Calculated properties

BaSrMn2O5 (space group P4/mmm) by r²SCAN+U shifted to the HSE06 gap -> zero-frequency electronic refractive index 2.16, ion-clamped dielectric constant 4.68, real part of the complex refractive index at 589 nm 2.26, long-wavelength refractive-index anisotropy 0.147, optical birefringence at 589 nm 0.185, Abbe value 14
monoclinic Na<sub>3</sub>HfF<sub>7</sub> (space group Cm) by DFT (r2SCAN) -> electron effective mass 0.64 m_0
trigonal Hf<sub>3</sub>ZrN<sub>2</sub> (space group P-3m1) by DFT (r2SCAN) -> number of interstitial electrons per formula unit 0.40
tetragonal BaCrF<sub>4</sub> (space group I4/mcm) by hybrid DFT (HSE06) -> largest sphere-integrated Cr moment magnitude 3.06 Bohr magnetons
orthorhombic Cs<sub>2</sub>Pd<sub>3</sub>Se<sub>4</sub> (space group Fmmm) by r²SCAN+rVV10 shifted to the HSE06 gap -> zero-frequency electronic refractive index 2.67, ion-clamped dielectric constant 7.11, real part of the complex refractive index at 589 nm 3.30, long-wavelength refractive-index anisotropy 0.046, optical birefringence at 589 nm 0.703, photon energy at which the direct absorption coefficient reaches 1 μm⁻¹ 2.08 eV
triclinic C<sub>18</sub>H<sub>30</sub>Cl<sub>2</sub>O<sub>2</sub>P<sub>2</sub>PtS<sub>2</sub> (space group P-1) by r²SCAN+rVV10 -> cell volume per atom 9.8 Å³/atom
LiVO2F2 (space group P21/m) by DFT (r2SCAN) -> electric field gradient (EFG) V<sub>zz</sub> at lithium nuclei 0.119 ×10²¹ V/m², quadrupole asymmetry parameter for lithium 0.29, unsigned quadrupole coupling constant (QCC) of Li 0.115 MHz, max. NQR freq. (Li) 0.058 MHz, electric field gradient (EFG) V<sub>zz</sub> at vanadium nuclei 6.03 ×10²¹ V/m², quadrupole asymmetry parameter for vanadium 0.91
rhombohedral Sc<sub>2</sub>Ni<sub>3</sub>Ru (space group R-3m) by DFT (r2SCAN) -> width of the photon-energy range with hyperbolic dispersion 0.00 eV, mean interband ε″ (800–2500 nm) 58